Computed values

We ran r²SCAN+rVV10 on aluminum–yttrium co-doped tetragonal HfO2 (P42/nmc), on 3.12% and 3.12% of cation sites respectively, with 1.56% of O sites vacant as compensation (0 GPa, Hf30AlYO63 quasirandom supercell, single configuration) (remark: the tetragonal cell is distorted, and is tetragonal only on average) and found that its average Bader charge of Al is 2.57 e, its average Bader charge of Hf is 2.73 e, its average Bader charge of Y is 2.26 e and its average Bader charge of O is -1.38 e.

When an Er dopant on a La site in rhombohedral perovskite lanthanum aluminium oxide is calculated with DD-RSH-CAM (remark: this charge state isn't settled), the shortest Er–O bond length, q = +2 is 2.32 angstrom, the magnitude of the Er displacement from its lattice site for defect charge +2 is 0.33 angstrom, the shortest Er–O bond length, q = 0 is 2.38 angstrom and the magnitude of the Er displacement from its lattice site for defect charge 0 is 0.07 angstrom.

When the reaction HfH2* + F* + SiH4(g) → HfH3* + SiH3F(g) at a top Hf atom (originally bonded to 6 F) on amorphous HfOF2 (periodic surface cell, 1.39 nm² in area) is calculated with RPBE//r²SCAN+rVV10 (remark: not checked against measurements; one site of one small amorphous model), the reaction energy ΔE for taking up the ligand is 0.70 eV.

We ran collision-limit rate theory on PBE0-D3(BJ)//ωB97X-D3(BJ) on ScBr3 + CH3CH(CH3)OH → Sc(CH3CH(CH3)O)Br2 + HBr (protonolysis, gas phase) (remark: the same calculation in ωB97M-V missed its lab check on rates; no saddle was found, and the real rate may be far lower; the pair may be trapped as a complex) and found that its common logarithm of an upper bound on the second-order rate coefficient in cm³ molecule⁻¹ s⁻¹ at 100 °C in the infinite-pressure limit is -11.3, its common logarithm of an upper bound on the second-order rate coefficient in cm³ molecule⁻¹ s⁻¹ at 200 °C in the infinite-pressure limit is -11.1, its common logarithm of an upper bound on the second-order rate coefficient in cm³ molecule⁻¹ s⁻¹ at 300 °C in the infinite-pressure limit is -10.9 and its common logarithm of an upper bound on the second-order rate coefficient in cm³ molecule⁻¹ s⁻¹ at 400 °C in the infinite-pressure limit is -10.8.

When an In atom (bonded to 5 O; 3.71 Å from the defect) at an O vacancy holding one H (charge -1; as H on metal; the missing O was bonded to 2 In and 2 Zn; nearest metals Zn at 2.1 Å, Zn at 2.2 Å, In at 2.5 Å, In at 2.5 Å and In at 3.2 Å) in amorphous indium-zinc oxide (2:1 In:Zn) is calculated with HSE06 on r²SCAN geometries (remark: such values missed their lab check, which had only other elements; a learned potential made the glass; the structure isn't a minimum in HSE06; it may ionize in a larger cell; metals trap two of the electrons, and in HSE06 such forms are almost never as stable as charge +1; includes a lasting rearrangement of the glass), the ¹¹⁵In quadrupole coupling C_Q (eQV_zz/h) is 156 MHz.

We ran harmonic transition-state theory on RPBE//rev-vdW-DF2 on the reaction CoCp(CO)2* → Co(CO)2* + (Cp)* on Co/Si-terminated CoSi(100) precovered with 1.9 (Cp) per nm² (slab area 1.56 × 10⁻¹⁴ cm² per cell) (remark: the barrier may be far too high, as the path may not begin at the reactant's lowest pose; may be too fast, as any rise to the separated fragments isn't counted) and found that its log10(sr) at 300 °C, with sr the reactive sticking coefficient without blocking by the layer is -12.9.

We ran r²SCAN+rVV10 on the band of the skeletal bend at W bonded to five F and three Ru (mixed with the Ru-F stretch of F bonded to Ru and W; the higher in wavenumber of 2 such; one mode per cell) at the reacting site after the step WF6 → WF5* + F* on bare Ru(0001) (1.0 nm² cell) (remark: not checked against measurements; the product may have lower forms) and found that its infrared intensity per cell for polarization perpendicular to the surface is 0.0 km/mol.

When As on O's site in α-Ga2O3 (R-3c) (charge +5, As relaxed off the site, like an interstitial beside a vacancy, no free-carrier scattering, 1e20 defects/cm³, averaged over directions) is calculated with r²SCAN + T-matrix and Boltzmann transport (remark: this method missed its lab check on dopants that give free carriers; the defect's scattering is probably a little low; rough, as a distortion around the defect is nearly unstable), the κL (300 K, defect IFC perturbation only) is 9.15 W/(m K).

When a complex of a S dopant on a N site and H in an interstitial position in gallium mononitride (GaN) (spin-polarized, total moment 1 μB at charge state +1 and 0 μB at charge state 0, not the lowest-energy structure but a metastable one at charge state +1) is calculated with DFT-HSE06 (remark: one charge is never the lowest (negative U); the pair isn't bound at some charges; such values missed their lab check), the emission FWHM at 0 K for electron capture in charge state +1 is 0.57 eV.

When a complex of a N-site vacancy and H in an interstitial position in β-trisilicon tetranitride (at the N site with 3 Si neighbors (average distance 1.74 Å), spin moment 1 μB in the -1 charge state and 0 μB in the -2 charge state, with the -2 charge state in a metastable structure) is calculated with DD-r²SCAN + one-dimensional multiphonon theory with HSE06 coupling (remark: one charge is never the lowest (negative U); such values missed their lab check badly, and real capture can be far faster), the σn(T = 300 K) for direct multiphonon capture of an electron at a defect of charge -1 is 3.5e-21 cm².

When O on N's site with added H near the interface of Al2O3 on Al0.25Ga0.75N(0001) (at a depth of 3.6 Å in Al0.25Ga0.75N, measured from interface 1 between its Ga face (0001) and Al2O3) is calculated with DFT-r2SCAN (remark: one site in one model; not checked against measurements), the binding energy with respect to free atomic hydrogen (positive if favorable) for a Fermi level at the Al0.25Ga0.75N valence band edge is 2.30 eV, the H binding energy relative to the gas-phase atom (positive when bound, EF midway between the VBM and CBM of Al0.25Ga0.75N) is 0.85 eV and the binding energy relative to an isolated H atom with the Fermi level at the conduction band minimum of Al0.25Ga0.75N (positive = bound) is 1.84 eV.

We ran DFT-r2SCAN on an O atom (bonded to 1 In, 1 Ga and 1 Zn; 3.60 Å from the defect) at interstitial H (charge -1; as a hydroxyl; nearest metals In at 2.7 Å, In at 2.9 Å, Ga at 3.1 Å, Ga at 3.2 Å and In at 3.2 Å) in a-InGaZnO (In:Ga:Zn = 1:2:1) (remark: not checked against measurements; a learned potential made the glass; metals trap two of the electrons, and in HSE06 such forms are almost never as stable as charge +1; includes a lasting rearrangement of the glass; without the cell's charged background, about 0.2 eV higher per unit of positive charge; with the core hole its sign may differ) and found that its O 1s binding energy shift in the initial-state approximation, relative to the O mean in the pristine film is -0.07 eV and its ΔEB(O 1s, initial state) with respect to the same site in the defect-free cell is -0.07 eV.

We ran HSE06 at r²SCAN's lattice on a complex of a F dopant on an O site and a N dopant on an O site in tetragonal rutile tin(IV) oxide (charge 0, C2v symmetry, local vibrational mode: the highest of 3) (remark: its lab check passed, but had no case like this; may lie within the host's longitudinal optical band) and found that its harmonic vibrational frequency is 817 1/cm.

We ran DFT-HSE06 on cation-deficient wurtzite ZnO with 2.08% of cation sites vacant to compensate Zr on 2.08% of cation sites (0 GPa, Zn46ZrO48 quasirandom supercell, single configuration) (remark: this method missed its lab check) and found that its calculated electronic band gap (counting any defect levels) is 2.3 eV.

We ran ωB97M-V/C-PCM//B3LYP-D4 on the oxidation of the Ge–H bond in the SiGe cluster model GeH(SiH3)2–H by H2SO5 in aqueous solution (one-step oxidation mechanism, with 3 additional explicit waters, etchant as a preformed complex at 1 M) (remark: this method missed its lab check; probably too high, as this functional overestimates saddles with a long O-O bond) and found that its TS free energy vs. isolated reactants (Ge-O and H-O made, Ge-H and O-O broken, with H transfer) at 25 °C is 144.3 kJ/mol.

When the reaction CH2CH(O)CCH* + O* → CHCCH(CH)O* + OH* on Ir(100) is calculated with r²SCAN+rVV10//rev-vdW-DF2 (remark: the same calculation in rev-vdW-DF2 missed its lab check), the transition-state energy relative to the separately adsorbed reactants is 1.10 eV.

We ran r²SCAN on r²SCAN+rVV10 geometries on a Ta atom (bonded to 5 I, and to O of the surface) of intact adsorbed TaI5 on (101) surface of α-cristobalite SiO2 with a single-silanol density of 4.9 nm⁻² (θ = 0.61 nm⁻²) and found that its ground-state Bader charge of Ta is 1.98 e, its final-state Bader charge of Ta, including the core-hole charge is 1.49 e and its change in adsorbate Bader electron population from the ground state to the core-hole state (overestimates electron transfer) is 0.13.

We ran PBE0-D3(BJ)/SMD//B3LYP-D4 on aqueous-phase rupture of the Ti–O linkage in Ti(OH)3-OTi(OH)3, a cluster mimicking TiO2, by HF2⁻ in the presence of NH4⁺ (microsolvated by 3 additional H2O, c(preassociated etchant) = 1 mol/L, entering ligand first adds to the metal center) (remark: this method missed its lab check; B3LYP-D4 and ωB97M-V disagree, so the saddle may be misplaced; the metal has fewer neighbors than in many solids, so may react far more easily than its film; the metal may hold too few waters; ωB97M-V's barriers on metals are below measured ones; forms with a further bridge, which can be much lower, were left out) and found that its ΔG‡(25 °C, largest rise from reactants or any earlier minimum) is 42.8 kJ/mol and its log10 k (Eyring, per bond, k in s⁻¹, 25 °C, 1 M preassociated etchant) is 5.3.

We ran PBEsol ΔSCF on r²SCAN+rVV10 geometries on a C atom (in C9H23HfN3; bonded to 3 H and N; one of 3 alike) of the adsorbed product of the step O-Hf(NEtMe)3* + O → O-Hf(NEtMe)2(NMeCHMe)* + OH (earlier: Hf(NEtMe)4 binds at O-H and loses NEtMe as HNEtMe) on hydroxylated monoclinic HfO2(-111), with 2.3 terminal OH and 2.3 bridging OH per nm² (coverage 0.76 per nm²) (remark: its lab check passed, but had no case like this; the product may have lower forms) and found that its binding energy Eb of the carbon 1s level with respect to the vacuum level of the surface without adsorbates (calibrated to one measured line) is 290.16 eV.

When an adsorbed Y monomer on clean NiSi(010) (Miller indices referred to the Pnma cell with shortest edge b) is calculated with r²SCAN+rVV10 (remark: this method missed its lab check on metal adatoms; the adatom is metastable, as it's lower once it enters or rearranges the surface; the thin slab distorts; the surface is metastable, as it has a lower form), the adsorption energy referenced to the isolated gas-phase atom (negative if bound) is -6.166 eV.

When the dissociation step *WO(C2H5)F3 → *WOF3 + *C2H5 on the (110) facet of W is calculated with RPBE//rev-vdW-DF2, the forward activation barrier from the adsorbed reactant is 0.66 eV.

We ran DFT-PBEsol on Zn at the fcc Rh Σ9 (221)[1-10] symmetric tilt GB (A = 0.87 nm² per solute) (remark: the same calculation in r2SCAN missed its lab check) and found that its solute binding energy at the most stable site relative to a substitutional site in bulk Rh, negative if bound is -0.12 eV.

We ran r²SCAN with half a core hole on an O atom (neighbours Ga at 1.79 Å (which has 4 O), Zn at 1.90 Å (4 O), Ga at 1.96 Å (5 O)) in amorphous Ga-Zn oxide (Ga:Zn = 2:1) (defect-free, quenched sample 1, 1 eV broadening, energy scale calibrated to ZnO's measured peak) (remark: such values missed their lab check; a learned potential made the glass) and found that its oxygen K-edge XAS onset (0.25 Mb cross-section threshold) is 532.56 eV, its centre of gravity of the oxygen K-edge X-ray absorption spectrum over 528–548 eV is 539.66 eV, its energy position of peak 1 of 4 in the O K-edge X-ray absorption near-edge structure is 534.5 eV, its E_peak (O K-edge XAS, 2nd of 4 peaks) is 537.4 eV, its photon energy at the 3rd of 4 O K-edge absorption maxima is 539.8 eV and its energy position of peak 4 of 4 in the O K-edge X-ray absorption near-edge structure is 545.1 eV.

When 6-layer WSe2 with the layer registry AbA/BcB/AbA/CaC/AbA/BcB (stacking listed bottom to top, anions in uppercase) is calculated with HSE06 on r²SCAN+rVV10 geometries (remark: not checked against measurements), the mean electrostatic potential at the atomic positions in layer 2 referenced to that in layer 1 (bottom layer counted first) is -36.2 mV, the mean electrostatic potential at the atomic positions in layer 3 referenced to that in layer 2 (bottom layer counted first) is 45.6 mV, the mean electrostatic potential at the atomic positions in layer 4 referenced to that in layer 3 (bottom layer counted first) is 45.6 mV, the mean electrostatic potential at the atomic positions in layer 5 referenced to that in layer 4 (bottom layer counted first) is -45.9 mV and the mean electrostatic potential at the atomic positions in layer 6 referenced to that in layer 5 (bottom layer counted first) is -52.5 mV.